{"formula": "Sc4FePd3", "sg": "P4/mmm", "xc": "r2SCAN meta-GGA", "remark": "metallic, and in good metals electrons carry most of the heat", "Pugh's ratio B/G": 3.32, "longitudinal sound velocity vL [km s⁻¹]": 4.61, "speed of sound (transverse waves) [km s⁻¹]": 2.14, "Debye sound velocity vD [km s⁻¹]": 2.41, "ΘD [K]": 276, "glass limit of κ_lat [W/m-K]": 0.73}
{"formula": "Rh4Si3Sb", "sg": "Pm", "xc": "r2SCAN meta-GGA", "remark": "metallic, and in good metals electrons carry most of the heat", "Pugh's ratio B/G": 2.14, "longitudinal sound velocity vL [km s⁻¹]": 5.90, "speed of sound (transverse waves) [km s⁻¹]": 3.16, "Debye sound velocity vD [km s⁻¹]": 3.53, "ΘD [K]": 425, "glass limit of κ_lat [W/m-K]": 1.1}